Calculations on the point defect W_Ti in ordered Hf0.25Zr0.25Ti0.5Si2 [No. 8] (1 in 4) with DFT (LDA) (remark: doubtful: it includes the strain energy of another functional's geometry) yield an energy of substitution of 2.11 eV.

Calculations on CaMg2S3O12 [No. 176] with DFT (r2SCAN) yield a cell volume per atom of 12.2 Å³ per atom.